Calculated properties

the sodium lutetium tungsten oxide NaLuW2O8 in I-4 was studied in r2SCAN, where its electronic permittivity by r2SCAN equals 3.87.
the cesium sodium lead fluoride CsNa2Pb2F7 in I4/mmm was studied in HSE06, where its calculated band gap equals 4.33 eV.
Within r2SCAN+rVV10, RbYbF3 in Pm-3m is found to have a formation energy of -3.60 eV per atom.
the copper zinc oxide Cu5ZnO8 in I-4m2 was studied in r2SCAN, where its formation energy equals -0.78 eV per atom.